DFT results

| formula | case | theory | remark | oxygen-17 quadrupolar coupling C_Q [MHz] | asymmetry parameter η of the electric field gradient tensor |
|---|---|---|---|---|---|
| reduced-density amorphous InGaZnO4 (ρ = 5.53 g cm⁻³) | O atom (bonded to 1 Ga and 2 Zn; 2.67 Å from the defect) at an O vacancy (charge 0; the missing O was bonded to 1 In, 1 Ga and 1 Zn; nearest metals Zn at 1.4 Å, Ga at 1.7 Å, In at 1.9 Å, Zn at 2.8 Å and Zn at 3.4 Å) | r²SCAN | such values missed their lab check; a learned potential made the glass | 5.47 | 0.37 |